Formula  Space group  System  Theory  Result
La2AsSe  Fmmm  -  BEEF-vdW  D(E) averaged from about 0.4 eV below to about 0.4 eV above EF 0.536 states/eV per atom; total energy with respect to the Pmmn-ordered phase -1.818 meV atom⁻¹
AsCu3Te4  Pmn21, no. 31  +1.5% (001) biaxial strain, out-of-plane dimension fixed  GGA-PBEsol  D(E) averaged from about 0.4 eV below to about 0.4 eV above EF 0.468 states/eV per atom; E(ε) − E(0) 4.631 meV atom⁻¹; average of the two in-plane principal stresses (tension taken as positive) 1.924 GPa